## ordered Sn0.1Ge0.1Si0.8 in Cm, no. 8
DFT-r2SCAN results
B0: 87 GPa

## Sr3AlZrTaO9 in P3m1, no. 156
DFT-r2SCAN results
B0: 176 GPa

## Ta8InTe in I4mm, no. 107
r2SCAN+rVV10 results
B0: 127 GPa

## DyCoSi in Pnma
DFT-r2SCAN results
B0: 96 GPa

## ordered LiSr1.5Ca0.5YMg5N6 in P3m1, no. 156
DFT-r2SCAN results
B0: 111 GPa

## Lu2Al2C3 in R-3m, no. 166
DFT-r2SCAN results
B0: 153 GPa

## Sc2Hf6N9 in P-31m, no. 162
DFT-r2SCAN results
B0: 223 GPa

## BeCN2 in P63cm
DFT-r2SCAN results
B0: 201 GPa

## CaMg3S4 in R-3m
DFT-r2SCAN results
B0: 74 GPa

## ordered SnSe0.75S1.25 in P3m1, no. 156
r2SCAN+rVV10 results
B0: 34 GPa

## Ta3RuSn2C in Fd-3m
DFT-PBEsol results
B0: 219 GPa

## Ba20OTe19 in P-1, no. 2
r2SCAN+rVV10 results
B0: 29 GPa

## VFe6Si6 in Immm, no. 71
DFT-r2SCAN results
B0: 162 GPa

## SrNiIn4 in Cmcm, no. 63
DFT-r2SCAN results
B0: 56 GPa

## CaY14HfON15 in P4/mmm, no. 123
r2SCAN+D4 results
B0: 172 GPa

## V2W8Mo2O35 in P1, no. 1
r2SCAN+rVV10 results
B0: 46 GPa

## CuBe3AlO5 in R3m, no. 160
DFT-r2SCAN results
B0: 209 GPa

## SrLu2Se4 in Pnma, no. 62
r2SCAN+rVV10 results
B0: 62 GPa

## Fe2Pd5Pt2 in C2/m, no. 12
DFT-r2SCAN results
B0: 196 GPa

## Na2B4N5H in Pnma
DFT-PBEsol results
B0: 66 GPa

## Zr2NiGe2PS in P4/nmm, no. 129
DFT-r2SCAN results
B0: 140 GPa

## HfRh in Pm-3m, no. 221
DFT-r2SCAN results
B0: 190 GPa

## CaAg2O4 in C2/c
DFT-r2SCAN results
B0: 65 GPa

## KIr4Al3Sn in P4/nmm, no. 129
r2SCAN+rVV10 results
B0: 67 GPa

## ordered MgSn0.25Ge2.75Se6 in P312, no. 149
r2SCAN+rVV10 results
B0: 34 GPa

## Ti5C3O2 in R-3m, no. 166
DFT-r2SCAN results
B0: 242 GPa

## IrPd12Pt12Cu7 in P4/mmm, no. 123
DFT-r2SCAN results
B0: 216 GPa

## ordered Ba0.5Ca0.5H2 in P-1, no. 2
DFT-r2SCAN results
B0: 30 GPa

## K2ReO4 in I4/mmm, no. 139
DFT-r2SCAN results
B0: 80 GPa

## alpha-Ti in P63/mmc
DFT-r2SCAN results
B0: 117 GPa
measured: bulk modulus 108.4 GPa (α)

## Y2PtTe2 in Pnma
r2SCAN+rVV10 results
B0: 67 GPa

## NaBi2OS2Cl in P4/nmm, no. 129
r2SCAN+rVV10 results
B0: 58 GPa